HgMgSeTe [P3m1] by DFT-PBE (remark: doubtful: the gap is so narrow that the bands may be crossed or inverted) -> calculated minimum direct energy gap 0.032 eV
MgGe3Zn2O6 [P3m1] by hybrid DFT (HSE06) -> calculated electronic band gap 1.59 eV
GaAlPAs [P3m1], -0.5% biaxial strain in the (0001) plane by PET-OMat-S (machine-learned potential) -> V/N 22.1 Å3/atom
Mo4Se3Te5 [P3m1] by rev-vdW-DF2 (remark: doubtful) -> lattice parameter c 27.29 Å